Computed values

compound, case, method, remark, binding energy (positive if bound) relative to a free CH3 radical (charge 0 before and after) [eV], binding energy (positive if bound) relative to a free CH3 radical (Fermi level at the VBM of Si) [eV], binding energy (positive if bound) relative to a free CH3 radical (Fermi level at mid-gap of Si) [eV], binding energy (positive if bound) relative to a free CH3 radical (Fermi level at the CBM of Si) [eV]
Si dangling bond (backed by two O and one Si) with added CH3 near the interface of SiO2 on Si(110), "z = 1.4 Å into amorphous SiO2, with z = 0 at interface 1", HISS, "one site in one model; the site was built around H, so may be tight; a lower structure may be missing; not checked against measurements", 3.27, 2.50, 3.20, 3.27